r2SCAN on HSE06 geometries gives the N_O–Hf_Al center in alpha-Al2O3 (R-3c) (defect charge -1, electron spin 1/2, point symmetry ~C1) a net spin magnetization summed over all Al sites of 0.05 electrons, a net spin magnetization summed over all Hf sites of 0.63 electrons, a net spin magnetization summed over all N sites of 0.00 electrons and a net spin magnetization summed over all O sites of 0.32 electrons. r2SCAN ΔSCF on r2SCAN+rVV10 geometries gives a C atom (in C6H18N3Si; bonded to 3 H and N; C-N 1.45 Å) of reacted SiH(NMe2)3 (split into C6H18N3Si (on Ir) and H (on Ir)) on bare Ir(111) (coverage 0.98 per nm²) (remark: not checked against measurements; other products may be lower; the hole is probably overscreened in this small cell) an EB(C 1s) + Φ(adsorbate-free surface) − EB(C 1s, C bonded to 3 H and N in gas-phase SiH(NMe2)3) of 0.09 eV. r2SCAN+rVV10 gives a neutral Sb atom on N's site in clean AlN(0001) (2×2) Al-adatom surface (in-plane supercell area of 1.00 nm²) a mean length of the Sb atom's bonds to the host (in the sixth atomic layer) of 2.48 Å. r2SCAN-D4/SMD//B3LYP-D4 gives the aqueous cleavage of the Ge-Si bond of GeF3-SiH3 (a cluster model of SiGe) by water (3 further explicit waters, in pure water, associative path) (remark: this method missed its lab check) a free energy of TS1 with respect to the isolated reactants at 25 °C (Ge–O formation with 2 H transfers) of 49.6 kJ/mol, a Gibbs free energy of the intermediate (adduct) relative to the separated reactants at 25 °C of 0.4 kJ/mol, a Gibbs free energy of TS2 (Ge–Si bond cleavage with H transfer) relative to the separated reactants at 25 °C of 156.6 kJ/mol and a ΔG(separated reactants → product complex) at 25 °C of -16.1 kJ/mol. HISS predicts that F on As's site in zinc-blende GaAs (F-43m) (net spin 0 μB at charge +2 and 1 μB at charge +1) (remark: one charge is never the lowest (negative U); such values missed their lab check) has a Franck–Condon shift dFC in charge state +2, from the geometry of charge state +1 of 0.61 eV, a HR factor, q = +2, starting at the q = +1 geometry of 42, a ħΩ (charge +2, +2/+1 configuration coordinate) of 14 meV, a Franck–Condon shift dFC in charge state +1, from the geometry of charge state +2 of 0.37 eV, a HR factor, q = +1, starting at the q = +2 geometry of 26 and a ħΩ (charge +1, +2/+1 configuration coordinate) of 14 meV. binary-encounter-Bethe (BEB) theory on G0W0 levels//ωB97X-D3(BJ) gives gaseous ZnEt(OH) (name: ethyl(hydroxo)zinc) (remark: this method missed its lab check) a total electron-impact ionization cross section at the peak of 11.0 Å². LDA on r2SCAN+rVV10 geometries gives a freestanding (001)-oriented antipolar Pbca HfO2 thin film with a thickness of 6 cation layers (both faces clean, 1 O vacancy and 2 substitutional Al (Hf site, mid-film) per 52 Å² cell, (hkl) in the 10.0 × 5.2 × 5.0 Å setting) (remark: not checked against measurements; the doped film is only metastable) a solution energy relative to corundum and monoclinic HfO2 of 1.451 eV per Al and a doping-induced change in vacuum-level offset (absolute value) of 0.39 eV. PBEsol on HSE06 geometries predicts that B on Ga's site next to Fe on Ga's site in wurtzite GaN (P63mc) (charge -1, spin 2, about C1 symmetry, nucleus: Ga with 4 N at 1.91 to 2.00 Å, 3.09 Å from the atom with the most spin) has a ⁶⁹Ga nuclear quadrupole coupling eQV_zz/h of -15.3 MHz and an atomic spin population (Voronoi partitioning) of 0.007 electrons. RPBE on r2SCAN geometries predicts that La on Al's site in Ti2AlN (P63/mmc) (remark: not checked against measurements) has a La impurity formation energy, referenced to bulk La and bulk Al of 2.89 eV. HSE06 on r2SCAN+rVV10 geometries predicts that tetragonal P42/nmc HfO2 with Nd substituting 6.25% of the cation sites and charge-compensating vacancies on 1.56% of the O sites (epitaxial constraint: polar phase (001), biaxial strain -2%, orientation of lowest energy for this phase, 1 SQS, Hf30Nd2O63) (remark: the same calculation in r2SCAN+rVV10 missed its lab check; the tetragonal cell is distorted, and is tetragonal only on average) has a total energy relative to the ferroelectric orthorhombic (Pca2_1) film of 27.6 meV per formula unit. HSE06 on r2SCAN geometries gives an In atom (bonded to 5 O at 2.03 to 2.24 Å) in amorphous In-Zn oxide (In:Zn = 2:1) (defect-free, quenched sample 6) (remark: such values missed their lab check, which had only other elements; a learned potential made the glass) a C_Q(¹¹⁵In) of -284 MHz. r2SCAN predicts that La migration by the vacancy mechanism in Ni2Si (Pnma) (on Ni's site, paired with a vacancy of Ni, axes b < a < c) has a net Bader charge of the La atom in the transition state of 1.15 e, a magnetic moment of La at the transition state of 0 Bohr magnetons, a defect relaxation volume in the saddle-point configuration of 26.4 Å³, a d_min(La-Ni) at the TS of 2.64 Å and a d_min(La-Si) at the TS of 2.67 Å. r2SCAN predicts that H_i defect in amorphous In-Sn-Zn oxide, cation ratio In:Sn:Zn = 4:1:1 (in charge state -1, bonded as H–O(In)3 with O–In distances 2.05, 2.15, 2.63 Å, next O 1.61 Å from H) (remark: a learned potential made the glass; this method's wavenumbers just missed their lab check) has a harmonic O–H bond-stretching wavenumber of 3312 cm^-1, an O–H bond length of 0.978 Å and a Bader charge of H of 0.60 e. r2SCAN predicts that an extra Bi atom in amorphous Cu50Ta50 (relaxed from the largest voids, mean over sites) (remark: this method missed its lab check; a learned potential made the glass; other atoms move most in some hops; single hops understate the barrier to diffusion) has a smallest single-jump activation barrier of 1.05 eV. r2SCAN predicts that an In atom (bonded to 5 O; 3.01 Å from the defect) at an O vacancy holding one H (charge +1; as H on metal; the missing O was bonded to 3 In and 1 Zn; nearest metals In at 2.2 Å, In at 2.5 Å, Zn at 2.5 Å, In at 2.5 Å and In at 3.0 Å) in non-crystalline In–Ga–Zn oxide with [In]:[Ga]:[Zn] = 1:3:6 (remark: such values missed their lab check, which had only other elements; a learned potential made the glass) has a C_Q(¹¹⁵In) of -184 MHz and an electric-field-gradient (EFG) asymmetry η of 0.65. HSE06 on r2SCAN geometries predicts that an O atom (bonded to 1 Ga and 3 Zn; 3.19 Å from the defect) at interstitial H (charge -1; as a hydroxyl; nearest metals Zn at 2.4 Å, Zn at 2.4 Å, Zn at 2.5 Å, Ga at 2.6 Å and Zn at 2.8 Å) in non-crystalline Ga-Zn oxide of metal composition Ga:Zn = 1:5 (remark: such values missed their lab check; a learned potential made the glass; metals trap two of the electrons, and in HSE06 such forms are almost never as stable as charge +1; the sign means little, as η is near 1) has a ¹⁷O quadrupole coupling constant (C_Q) of 2.89 MHz. PBEsol (partly with r2SCAN force constants) + T-matrix predicts that a F_i center in ZnInGaO4 (R3m) (ordered model, q = -1) (remark: not checked against measurements; the defect's scattering is probably a little low; a charged defect's resonance can depend on the cell's size; the real, disordered material conducts heat much less well) has a lowest resonant phonon-scattering frequency, sharp or broad, from the scattering phase shifts of 4.0 THz. HSE06 predicts that an N vacancy with 2 H atoms added near the interface between Al2O3 and GaN(0001) (depth 6.2 Å in the GaN, N-polar (000-1) face against Al2O3, interface 2) (remark: one site in one model; the passivant doesn't stay bonded at the defect; not checked against measurements) has a binding energy (positive if bound) relative to 2 separate atoms of interstitial H 5.1 Å into the GaN (Fermi level at the VBM of GaN) of -1.00 eV. RPBE//r2SCAN+rVV10 predicts that the reaction Pb(py)2* + 2 F* → Pb vacancy + PbF2(py)2(g) (py = pyridine) at a top Pb atom (originally bonded to 7 F) on β-PbF2(111) (1.35 nm² cell) (remark: not checked against measurements; a state may be metastable; crowded by its periodic images; the vacancy's form may be peculiar to r2SCAN+rVV10) has an etch product desorption energy of 0.66 eV. transition-state theory with Eckart tunneling on PW6B95-D3(BJ)//ωB97X-D3(BJ) predicts that the gas-phase abstraction Si(CH3)4 + CH3 → Si(CH2)(CH3)3 + CH4 has a log10 k at 100 °C (high-pressure limit, k in cm³ molecule⁻¹ s⁻¹) of -16.8, a log10 k at 200 °C (high-pressure limit, k in cm³ molecule⁻¹ s⁻¹) of -16.0, a log10 k at 300 °C (high-pressure limit, k in cm³ molecule⁻¹ s⁻¹) of -15.3 and a log10 k at 400 °C (high-pressure limit, k in cm³ molecule⁻¹ s⁻¹) of -14.8. DD-PBE0 on HSE06 geometries predicts that Ba on Hf's site next to W on Hf's site in monoclinic HfO2 (P21/c) (charge +1, spin 1/2, about C1 symmetry, nucleus: W with 7 O at 1.79 to 2.25 Å, part of the defect, 4.68 Å from the atom with the most spin) (remark: transition-metal guests' couplings missed their lab check; a lower, rearranged state exists; the PAW potential made test molecules' isotropic parts too large; the isotropic part lacks core polarization) has a ¹⁸³W isotropic hyperfine coupling constant of -0.20 MHz. r2SCAN+rVV10 gives the etch step F2(g) → 2 F (each on 2 Zn) (F2 breaking its F-F bond) on bare wz-ZnO(10-10) slab (simulation cell of 1.34 nm²) (remark: not checked against measurements) a product energy minus the sum of the isolated reactant energies of -4.02 eV. RPBE predicts that RuSi (Pm-3m) (in shear on (123) along [11-1], other stresses relaxed) has a shear stress (true) at 1.4% applied shear strain of 1.58 GPa, a shear stress (true) at 3.5% applied shear strain of 4.01 GPa, a shear stress (true) at 7% applied shear strain of 7.98 GPa and a shear stress (true) at 10.5% applied shear strain of 11.5 GPa. ωB97M-V/SMD//B3LYP-D4 gives the second intermediate in the aqueous cleavage of the Si-Ge bond of SiH2-Ge on an edge of a ten-atom cage cut from silicon and capped with H, as on a (100) face, with Si elsewhere (a cluster model of SiGe) by F⁻ (3 further explicit waters, etchant at 1 mol/L, associative path; at this point: with the bond broken and a new group on the center) a WBI of the Si–Ge bond to the leaving group of 0.07, a q_IAO(central Si) of 0.88 e, a net atomic charge of the leaving Ge from IAO population analysis of -0.42 e and a Si-F WBO (newly formed bond) of 0.55. r2SCAN gives an In atom (with a share of the trapped electrons; neighbours O at 2.18, 2.25, 2.28, 2.30 and 2.41 Å; nearest metal In at 3.14 Å; 1.65 Å from the defect) at an O vacancy (charge 0; the missing O was bonded to 3 In; nearest metals In at 1.7 Å, In at 1.8 Å, In at 2.1 Å, In at 3.5 Å and In at 3.8 Å) in non-crystalline In-Zn oxide of metal composition In:Zn = 5:1 (remark: a learned potential made the glass; it may ionize in a larger cell) an excess s-electron population in the atomic sphere over that of the same atom in the absence of the defect of 0.07. PBEsol on HSE06 geometries gives the V_O–La_Zr center in monoclinic ZrO2 (P2_1/c) (charge -2, spin 1/2, on the O site with 3 Zr at a mean 2.09 Å, about C1 symmetry, nucleus: Zr with 6 O at 2.16 to 2.46 Å, with the most spin) (remark: hardly checked against measurements for such a metal; the orbital term is left out, and may be large; the isotropic part lacks core polarization) a ⁹¹Zr anisotropic hyperfine coupling constant b (A∥ = a + 2b) of 11.0 MHz. r2SCAN+rVV10//rev-vdW-DF2 gives the reaction Mo(PF3)6(g) + O2(g) → Mo(s) + 2 POF3(g) + 4 PF3(g) (remark: this method missed its lab check, putting depositions too far uphill) an electronic energy of reaction of -1.89 eV, a ΔG_rxn (200 °C, each gas at 1 bar) of -5.31 eV, a ΔG_rxn (300 °C, each gas at 1 bar) of -5.96 eV and a ΔG_rxn (400 °C, each gas at 1 bar) of -6.59 eV. HSE06 gives the V_N–S_N center in wurtzite AlN (P6_3mc) (charge -1, spin 1/2, about C1 symmetry, nucleus: Al with 3 N at 1.93 to 1.95 Å, 2.91 Å from the atom with the most spin) a ²⁷Al quadrupolar coupling constant of -5.56 MHz, an EFG asymmetry (Vxx − Vyy)/Vzz of 0.64, an atomic spin population (Voronoi partitioning) of 0.147 electrons, a spin-up minus spin-down s occupation in the atom's PAW sphere of 0.021 electrons, an integrated p spin density inside the atomic PAW sphere of 0.028 electrons and a d-projected spin magnetization within the atom's PAW sphere of 0.006 electrons. HSE06 gives an interstitial Ge defect in the near-interface region of a HfO2/SiO2/Si0.75Ge0.25(001) stack with the Si0.75Ge0.25 strained to match Si (1.4 Å into the amorphous SiO2 from interface 4, the lower (001) face of Si0.75Ge0.25 against SiO2, bonded to 3 O at charge +2, bonded to 1 H + 1 O + 2 Si at charge 0) (remark: one site in one model; one charge is only metastable; the defect moves or rebonds away from this site; not converged with the cell's size; this method missed its lab check; includes rebonding) a ΔQ (+2/0) of 51.3 amu^½ Å. one-shot HSE06 on r2SCAN+rVV10 orbitals and geometries gives the 6-cation-layer rutile (P42/mnm) TiO2(110) slab in vacuum (2×1 cell, bare, 2 Al on Ti sites and 1 O vacancy per 38 Å² cell, dopants in the middle layers) (remark: not checked against measurements) a solution energy (taking up corundum and giving off rutile TiO2) of 0.906 eV per Al. r2SCAN gives vacancy-assisted platinum migration in NiSi (Pnma) (initial Pt substitution on the Si sublattice with an Si vacancy, most stable pair places Pt on a Ni site, setting b < a < c) a Bader charge of Pt in the lowest-energy configuration of -1.50 e, a local magnetic moment on Pt in the most stable configuration of 0 Bohr magnetons, a ground-state relaxation volume of -1.8 Å³, a shortest Pt-Si distance in the lowest-energy state of 2.35 Å and a shortest Pt-Ni distance in the lowest-energy state of 2.65 Å. ωB97M-V//ωB97X-D3(BJ) predicts that the initial complex of In(CH3)F2 with Al(CH3)3 on the gas-phase ligand-exchange pathway to In(CH3)2F + Al(CH3)2F (spin singlet) (remark: not checked against measurements) has a ΔH(298 K) relative to separated reactants of -29.3 kJ/mol.